Simulation summary

V2PdAgS4 [P-3m1] | PBEsol+DMFT | largest persistent d-electron local moment in the paramagnet 0.220 μB | maximum equal-time d-shell moment 1.816 μB | mass enhancement m*/m 1.330